We ran r2SCAN meta-GGA on COZr4 (space group Pnc2, No. 30) and found that its states at the Fermi level is 0.66 per eV per atom.
When Ag3YZn2 (space group P63/mmc, No. 194) is calculated with r2SCAN meta-GGA, the states at the Fermi level is 0.43 per eV per atom.
We ran r2SCAN meta-GGA on MgGa3Al (space group Cmce) and found that its states at the Fermi level is 0.31 per eV per atom.
We ran r2SCAN meta-GGA on AgAu2Hf (space group Pmmn, No. 59) and found that its states at the Fermi level is 0.41 per eV per atom.